Within r²SCAN+rVV10, against HSE06's band edges, interstitial H in KAcSiSe4 [P21] is found to have a defect's donor level, below the conduction-band bottom of 1.55 eV, a defect's acceptor level, above the valence-band top of 1.53 eV and a defect's deepest level, from the nearer band edge of 1.53 eV.
Within r²SCAN, against HSE06's band edges, substitutional Se on the As site in chalcopyrite magnesium silicon arsenide is found to have a defect's donor level, below the conduction-band bottom of 0.33 eV, a defect's acceptor level, above the valence-band top of 1.48 eV and a defect's deepest level, from the nearer band edge of 0.33 eV.
Within r²SCAN, against HSE06's band edges, a missing H atom in rubidium barium hydride RbBaH3 [P4/nmm] is found to have a defect's donor level, below the conduction-band bottom of 0.96 eV, a defect's acceptor level, above the valence-band top of 3.40 eV and a defect's deepest level, from the nearer band edge of 0.96 eV.
Within r²SCAN, against HSE06's band edges, substitutional P on the S site in lithium aluminum disulfide (LiAlS2) [Pna21] is found to have a defect's donor level, below the conduction-band bottom of 4.37 eV, a dopant's acceptor level above the valence-band top of 2.36 eV and a defect's deepest level, from the nearer band edge of 2.36 eV.
Substitutional Te on the I site in cesium tetraiodozincate (Cs2ZnI4) [P21/m] was studied in r²SCAN+rVV10, against HSE06's band edges, where its defect's donor level, below the conduction-band bottom equals 3.42 eV, its dopant's acceptor level above the valence-band top equals 1.64 eV and its defect's deepest level, from the nearer band edge equals 1.64 eV.
An interstitial H atom in Cs3Re3S4I4 [Fm-3m] was studied in r²SCAN+rVV10, against HSE06's band edges, where its defect's donor level, below the conduction-band bottom equals 1.72 eV, its defect's acceptor level, above the valence-band top equals 1.56 eV and its defect's deepest level, from the nearer band edge equals 1.56 eV.
Within r²SCAN+rVV10, against HSE06's band edges, substitutional As on the Se site in Al2TeSe2 [I41md] is found to have a defect's donor level, below the conduction-band bottom of 2.84 eV, a dopant's acceptor level above the valence-band top of 0.87 eV and a defect's deepest level, from the nearer band edge of 0.87 eV.
Substitutional N on the O site in indium rhodium vanadium oxide InRhV2O8 [Pmma] was studied in r²SCAN, against HSE06's band edges, where its defect's donor level, below the conduction-band bottom equals 1.85 eV, its defect's acceptor level, above the valence-band top equals 1.61 eV and its defect's deepest level, from the nearer band edge equals 0.89 eV.
Within r²SCAN, against HSE06's band edges, an interstitial H atom in silver magnesium indium telluride AgMg2InTe4 [Pc] is found to have a defect's donor level, below the conduction-band bottom of 0.77 eV, a defect's acceptor level, above the valence-band top of 1.16 eV and a defect's deepest level, from the nearer band edge of 0.77 eV.
An interstitial H atom in ordered In0.5Al0.5S [P21/c] was studied in r²SCAN+rVV10, against HSE06's band edges, where its defect's donor level, below the conduction-band bottom equals 1.24 eV, its interstitial hydrogen's acceptor level above the valence-band top equals 0.76 eV and its defect's deepest level, from the nearer band edge equals 0.76 eV.
Li on Mg's site in MgPdCl4 [P-1] was studied in r²SCAN, against HSE06's band edges, where its defect's donor level, below the conduction-band bottom equals 1.90 eV, its dopant's acceptor level above the valence-band top equals 0.95 eV and its defect's deepest level, from the nearer band edge equals 0.94 eV.
An interstitial H atom in 2H delafossite YCuO2 was studied in r²SCAN, against HSE06's band edges, where its defect's donor level, below the conduction-band bottom equals 2.65 eV, its interstitial hydrogen's acceptor level above the valence-band top equals 2.19 eV and its defect's deepest level, from the nearer band edge equals 1.75 eV.
Substitutional P on the S site in lithium beryllium sulfide Li2Be3S4 [P-4m2] was studied in r²SCAN, against HSE06's band edges, where its defect's donor level, below the conduction-band bottom equals 3.45 eV, its dopant's acceptor level above the valence-band top equals 0.68 eV and its defect's deepest level, from the nearer band edge equals 0.68 eV.
Within r²SCAN+rVV10, against HSE06's band edges, substitutional Na on the Cd site in thallium cadmium chloride (TlCdCl3) [Pnma] is found to have a defect's donor level, below the conduction-band bottom of 4.01 eV, a dopant's acceptor level above the valence-band top of 0.62 eV and a defect's deepest level, from the nearer band edge of 0.62 eV.
Within r²SCAN, against HSE06's band edges, substitutional Pb on the Bi site in bismuth tungstate (Bi2WO6) [Pca21] is found to have a defect's donor level, below the conduction-band bottom of 2.21 eV, a defect's acceptor level, above the valence-band top of 1.14 eV and a defect's deepest level, from the nearer band edge of 1.14 eV.
Within r²SCAN+rVV10, against HSE06's band edges, substitutional P on the S site in PbGeS3 [P21/c] is found to have a defect's donor level, below the conduction-band bottom of 2.70 eV, a dopant's acceptor level above the valence-band top of 0.86 eV and a defect's deepest level, from the nearer band edge of 0.86 eV.
Within r²SCAN+rVV10, against HSE06's band edges, an interstitial H atom in tantalum niobium chloride Ta2NbCl7 [I4/m] is found to have a defect's donor level, below the conduction-band bottom of 0.64 eV and a defect's deepest level, from the nearer band edge of 0.64 eV.
Interstitial H in BaHfN2 [P4/nmm] was studied in r²SCAN, against HSE06's band edges, where its defect's donor level, below the conduction-band bottom equals 0.34 eV, its defect's acceptor level, above the valence-band top equals 1.95 eV and its defect's deepest level, from the nearer band edge equals 0.34 eV.
Substitutional Tl on the Pb site in lead platinum zirconium oxide Pb4PtZr3O12 [R3c] was studied in r²SCAN, against HSE06's band edges, where its defect's donor level, below the conduction-band bottom equals 2.38 eV, its defect's acceptor level, above the valence-band top equals 1.00 eV and its defect's deepest level, from the nearer band edge equals 1.00 eV.
An interstitial H atom in wurtzite boron arsenide was studied in r²SCAN, against HSE06's band edges, where its defect's donor level, below the conduction-band bottom equals 1.53 eV, its interstitial hydrogen's acceptor level above the valence-band top equals 0.59 eV and its defect's deepest level, from the nearer band edge equals 0.59 eV.
Within r²SCAN+rVV10, against HSE06's band edges, interstitial H in Zn4SiTe6 [P21] is found to have a defect's donor level, below the conduction-band bottom of 1.10 eV, a defect's acceptor level, above the valence-band top of 0.66 eV and a defect's deepest level, from the nearer band edge of 0.66 eV.
Interstitial H in Cs3Sb2I9 [P-3m1] was studied in r²SCAN+rVV10, against HSE06's band edges, where its defect's donor level, below the conduction-band bottom equals 0.92 eV, its interstitial hydrogen's acceptor level above the valence-band top equals 0.92 eV and its defect's deepest level, from the nearer band edge equals 0.92 eV.
Within a hydrogen-like model (on r²SCAN's band mass), the H self-interstitial in α-alane (aluminum hydride) is found to have a defect's donor level, below the conduction-band bottom of 0.04 eV and a defect's deepest level, from the nearer band edge of 0.04 eV.
Within r²SCAN, against HSE06's band edges, a missing Br atom in K3Br2Cl [I4/mmm] is found to have a defect's donor level, below the conduction-band bottom of 1.38 eV, a defect's acceptor level, above the valence-band top of 5.75 eV and a defect's deepest level, from the nearer band edge of 1.38 eV.
An interstitial H atom in calcium bismuth iodide Ca2BiI [Fd-3m] was studied in r²SCAN, against HSE06's band edges, where its defect's donor level, below the conduction-band bottom equals 1.18 eV, its defect's acceptor level, above the valence-band top equals 0.50 eV and its defect's deepest level, from the nearer band edge equals 0.50 eV.
Interstitial H in Cs2Ag2ZrTe4 [C222] was studied in r²SCAN+rVV10, against HSE06's band edges, where its defect's donor level, below the conduction-band bottom equals 1.13 eV, its defect's acceptor level, above the valence-band top equals 0.87 eV and its defect's deepest level, from the nearer band edge equals 0.87 eV.
An interstitial H atom in copper indium niobium selenide Cu2InNbSe4 [Ama2] was studied in r²SCAN, against HSE06's band edges, where its defect's donor level, below the conduction-band bottom equals 1.03 eV, its defect's acceptor level, above the valence-band top equals 1.07 eV, its defect's deepest level, from the nearer band edge equals 1.03 eV and its formation energy of interstitial H⁺ at the valence-band top, from H2 gas equals 0.38 eV.
Substitutional Tl on the Pb site in lead platinum titanium oxide Pb4PtTi3O12 [R3c] was studied in r²SCAN, against HSE06's band edges, where its defect's donor level, below the conduction-band bottom equals 1.98 eV, its defect's acceptor level, above the valence-band top equals 1.04 eV and its defect's deepest level, from the nearer band edge equals 1.04 eV.